Computed values

Crystal, System, Method, Remark, Minimum bond distance r_min(N–H) [Å], max. N-H bond distance [Å], Minimum bond distance r_min(N–Si) [Å], max. N-Si bond distance [Å], Shortest donated H-bond distance d(H···O) [Å], H-bond distance between its own H and the accepting F atom [Å]
(0001) surface of β-Si₃N₄ with OH and NH coverages of 6.0 and 6.0 nm⁻², "surface N atom (bonded to 2 H and 2 Si; donating an H bond to F, donating 2 H bonds to O; 1.3 Å below the adsorbate-free surface's top heavy atom) beside intact adsorbed MoF6, adsorbate coverage of 0.67 per nm²", r²SCAN+rVV10, "the surface is metastable, as it has a lower form; a bond of the surface opens", 1.03, 1.04, 1.82, 1.83, 1.87, 2.18